Simulation summary

Task: estimate the HSE06 result for interstitial C near the interface of SiO₂ on the polar faces of 4H-SiC (6.1 Å into the 4H-SiC from interface 2, the C face, (000-1), of 4H-SiC against SiO2, bonded to 1 C + 2 Si at charge +2, bonded to 4 Si at charge -2) (remark: one site in one model; a lower state of another sort isn't counted; the defect moves or rebonds away from this site; this method missed its lab check; includes rebonding).
Answer: vertical (-1 → -2) level relative to the valence band maximum of 4H-SiC 3.64 eV, reorganisation energy released in charge state -2 after vertical charge transition from -1 0.95 eV, vertical (-2 → -1) level relative to the valence band maximum of 4H-SiC 2.15 eV, reorganisation energy released in charge state -1 after vertical charge transition from -2 0.54 eV and total mass-weighted displacement, -1/-2 12.7 amu^½ Å